DFT results

## Ge on Si's site near the interface of HfO2/SiO2 on Si(001), 2.5 Å into the amorphous SiO2 from interface 2, the first interface of SiO2 with HfO2, at a site bonded to 4 O, Fermi level at the VBM of Si, against Ge and Si
r²SCAN results
remark: one site in one model; not checked against measurements
formation energy, charge state 0: 3.87 eV